{"compound": "tetragonal Ba7 O32 Ti1 W8", "space_group": "I-4, No. 82", "method": "B3LYP", "remark": "the magnetic order is undecided", "largest atomic moment [μB]": 1.52, "magnetisation [T]": 0.03}
{"compound": "rhombohedral Al4C3", "space_group": "R-3m", "system": "carriers: electrons", "method": "a model fitted to full electron-phonon transport (PBEsol, on bands fitted to HSE06's)", "best power factor with electrons, as a mean over directions, by a model fitted to full matrix elements [μW/(cm K²)]": 51}
{"compound": "La2Ni2Ag", "space_group": "Cmmm", "method": "r2SCAN+rVV10", "density [g/cm³]": 7.76, "energy above competing phases [meV/atom]": -7, "cohesive energy [eV/atom]": 4.57, "states at Fermi level [per eV per atom]": 0.78}
{"compound": "Sr3Ga2O6", "space_group": "R3", "method": "r²SCAN", "density [g/cm³]": 4.61, "energy above competing phases [meV/atom]": 34, "cohesive energy [eV/atom]": 5.16}
{"compound": "orthorhombic In1 O3 Sc1", "space_group": "Ibca, No. 73", "method": "GLLB-SC", "calculated excess of the least direct gap over the band gap in GLLB-SC [eV]": 0.00}
{"compound": "cubic Si3 Y4", "space_group": "I-43d, No. 220", "method": "LDA", "energy of formation [eV/atom]": -0.80}
{"compound": "orthorhombic Mn1 Ni2", "space_group": "Cmmm, No. 65", "method": "r²SCAN", "density [g/cm³]": 8.30, "energy above competing phases [meV/atom]": 39, "cohesive energy [eV/atom]": 4.37, "states at Fermi level [per eV per atom]": 0.54}
{"compound": "cubic strontium polonide", "space_group": "Fm-3m, No. 225", "method": "r²SCAN", "density [g/cm³]": 6.11, "energy above competing phases [meV/atom]": -370, "cohesive energy [eV/atom]": 3.76, "lab value": "density 6.3 g/cm³ (halite type)"}
{"compound": "monoclinic lutetium pyrosilicate", "space_group": "C2/m, No. 12", "method": "an estimate of Ce³⁺'s light (r2SCAN+U ΔSCF and a learned potential's force constants)", "estimated Stokes shift of Ce³⁺ [eV]": 0.17, "estimated width of each of Ce³⁺'s two emission bands at 300 K [meV]": 176}
{"compound": "CuCd2GaTe4", "space_group": "I-42m", "method": "r²SCAN", "volume [Å³/atom]": 31.1}
{"compound": "orthorhombic Eu1 Lu2 O4", "space_group": "Pnma, No. 62", "method": "r2SCAN (on a learned potential's structures, which DFT didn't relax again where its forces were small, with any size correction from that potential's own relaxations)", "migration barrier for interstitial Cu along the easiest path [eV]": 0.488}
{"compound": "monoclinic O9 V2 Zn4", "space_group": "P2_1, No. 4", "system": "Zr substitutional on vanadium", "method": "r2SCAN, against HSE06's band edges", "defect's donor level, below the conduction-band bottom [eV]": 3.06, "defect's acceptor level, above the valence-band top [eV]": 0.94, "defect's deepest level, from the nearer band edge [eV]": 0.94}
{"compound": "orthorhombic Ag2 Bi2 La1 (131)", "space_group": "Cmcm, No. 63", "method": "r2SCAN+rVV10", "surface energy [J/m2]": 0.87}
{"compound": "orthorhombic Al4 C4 Si1", "space_group": "Pnma, No. 62", "method": "r2SCAN, without spin-orbit coupling, over all directions", "mean electron mass [m_e]": 0.35}
{"compound": "Sc8C2N3", "space_group": "C2/m", "system": "neutral N vacancy", "method": "r²SCAN", "change of the net moment by a vacancy [μB]": 0.00}
{"compound": "tetragonal Bi1 La1 O1 Se2", "space_group": "P4/nmm, No. 129", "method": "HSE", "calculated least direct gap [eV]": 1.03, "calculated band gap with spin-orbit coupling [eV]": 0.44}
{"compound": "hexagonal Ni2 P2 Sr1 Y1", "space_group": "P6_3/mmc, No. 194", "method": "r²SCAN", "net moment [μB/atom]": 0.00}
{"compound": "monoclinic Ag2 Ge1 Mg1 O4 (110)", "space_group": "Pc, No. 7", "method": "r²SCAN", "surface energy [J/m2]": 0.77}
{"compound": "orthorhombic N1 Ti3 Zn1", "space_group": "Cmcm, No. 63", "method": "r²SCAN", "surface energy of the lowest termination of the easiest face at the N-rich limit [J/m²]": 1.85, "work function of the lowest termination of the easiest face at the N-rich limit [eV]": 4.05}
{"compound": "LaZn11", "space_group": "I41/amd", "system": "(312) surface", "method": "r²SCAN", "surface energy [J/m2]": 1.18}
{"compound": "cubic radium fluoride", "space_group": "Fm-3m, No. 225", "method": "HSE", "calculated least direct gap [eV]": 8.08, "calculated band gap with spin-orbit coupling [eV]": 7.60}
{"compound": "triclinic Ag4 Hg3 Se9 Sn2", "space_group": "P1, No. 1", "method": "G0W0 with spin-orbit coupling", "calculated band gap [eV]": 0.99}
{"compound": "Sc4PS2", "space_group": "Cmcm", "method": "r²SCAN", "elongation of the equilibrium shape": 1.04, "flatness of the equilibrium shape": 1.034, "share of the equilibrium shape on its main form of face [%]": 39, "mean surface energy of the equilibrium shape [J/m²]": 1.00, "formation energy of a 5 nm particle [eV per atom]": -1.537, "sphericity of the equilibrium shape": 0.90}
{"compound": "orthorhombic Sn1 Te4 Zr1", "space_group": "Cmc2_1, No. 36", "method": "HSE06+D3", "calculated band gap [eV]": 0.43}
{"compound": "L12 scandium trialuminide", "space_group": "Pm-3m, No. 221", "system": "P interstitial", "method": "r²SCAN", "remark": "with the framework broken", "binding energy of one added P atom [eV]": -1.88}
{"compound": "Mg3AuAl4(HPO4)4(PO4)4·8H2O", "space_group": "P1", "system": "(101) surface", "method": "r²SCAN", "remark": "may be polar", "surface energy [J/m2]": 0.72}
{"compound": "α-NaFeO2-type SrHfN2", "space_group": "R-3m, No. 166", "system": "N vacancy", "method": "r2SCAN, against HSE06's band edges", "defect's deepest level, from the nearer band edge [eV]": 0.50}
{"compound": "tetragonal Mg1 N2 Zr1", "space_group": "I4_1/amd, No. 141", "system": "start: r²SCAN", "method": "G0W0 from r2SCAN", "least direct gap by G0W0 from r2SCAN [eV]": 1.60, "excess of the least direct gap over the band gap by G0W0 from r2SCAN [eV]": 0.00}
{"compound": "orthorhombic ordered Ta0.5Nb0.5O2 (001)", "space_group": "Cmmm, No. 65", "method": "r²SCAN", "surface energy [J/m2]": 1.32}
{"compound": "Li2GeTe3", "space_group": "Cmc21", "method": "HSE", "calculated least direct gap [eV]": 1.83}
{"compound": "orthorhombic B3 O6 Sc1", "space_group": "Ibam, No. 72", "method": "HSE", "volume [Å³/atom]": 8.9}
{"compound": "hexagonal Cu1 Sn1 Y1 (20-23)", "space_group": "P6_3mc, No. 186", "method": "r²SCAN", "surface energy [J/m2]": 1.36}